orthorhombic Cs2Ge3HfO9 (space group P212121)
functional: r2SCANh
calculated smallest direct band-gap energy Eg,dir: 5.31 eV
ρ: 4.74 g cm⁻³
formation energy ΔEcp relative to the most competing phases: 22 meV per atom

orthorhombic HNi2 (space group Pnnm)
functional: r2SCAN
largest atom-resolved magnetic moment: 0.38 μB
magnetization: 0.36 T
abs(P(EF)): 72 %
energy change from FM to the most stable non-FM ordering: 4 meV per magnetic atom

trigonal CaPd6Sb6Sr2Ti3 (space group P-3m1), (0001)-oriented surface
functional: r2SCAN
work function Φ: 2.10 eV

HgAlSbTe (space group Pmm2)
functional: HSE06 with spin-orbit coupling
Eg (HSE06+SOC): 0.29 eV
HSE06 spin-splitting energy ΔE at the VBM: 58 meV
HSE06 linear spin-splitting constant α_VBM: 2.80 eV Å
Rashba contribution to the spin texture at the valence band edge (HSE06): 74 %
HSE06 share of the spin texture along one axis near the VBM: 94 %
HSE06-calculated overall uniaxial share of spin polarisation at the valence band edge: 91 %